crystal	space group	case	method	remark	result	expt.
zinc-blende CdS	-	-	PBEsol+D3	-	harmonic mean of the directional hole effective masses 0.296 m_0	CdS (wurtzite, P63mc): hole mass 0.8 m_e
delta-HAlO2	Pmn21, orthorhombic	-	r²SCAN+rVV10	-	harmonic mean of the directional hole effective masses 1.179 m_0	-
tetragonal Al2GaP2As	I-4m2, tetragonal	-	DFT (PBEsol)	-	harmonic mean of the directional hole effective masses 0.257 m_0; G_VRH 45.33 GPa; modulus of elasticity (Hill average) 114.6 GPa; elastic stiffness c11 150.4 GPa; elastic stiffness c12 31.94 GPa	-
tetragonal K2PdBr4	P4/mmm, tetragonal	uniaxially strained by +2% along [001]	DFT-LDA	doubtful	harmonic mean of the directional hole effective masses 2.669 m_0	-